Calculated properties

Within TM, Cu2Cr3TaS8 [R-3m] (spins parallel) is found to have a density of states within about 0.4 eV of the Fermi level of 0.241 states/eV per atom, a spin polarisation near the Fermi level of 27.12 % and a largest spin moment on one atom of 2.787 μB.

CuAu-ordered In0.5Ga0.5P [P-4m2] (constrained to the InAlP2 lattice) was studied in r2SCAN, where its hole mass (harmonic mean over directions) equals 0.202 m_e.

ordered NbMo0.5W0.5S3Se [P1] (-1% biaxial strain parallel to (001)) was studied in r²SCAN+D3(BJ), where its volume equals 18.8 Å³/atom.

Within GW (G0W0 from r²SCAN), Ag1 H1 S1 [Pmc21] is found to have a calculated smallest direct gap of 2.455 eV.

Mn5Co6In [Cmmm] was studied in SevenNet-l3i5 (machine-learned potential), where its volume equals 12.5 Å³/atom.

Ga1 Ru2 W1 [P4/mmm] was studied in PBEsol, where its bulk modulus equals 279 GPa.

Ga4Ge4Te3S [Pm] was studied in HLE17, where its calculated smallest direct gap equals 0.696 eV.

Ba1 In2 O4 [P21/m] (-1.6% biaxial strain parallel to (100)) was studied in r2SCAN, where its hole mass (harmonic mean over directions) equals 1.309 m_e, its energy relative to the unstrained cell equals 5.910 meV/atom and its mean in-plane stress, positive in tension equals -3.581 GPa.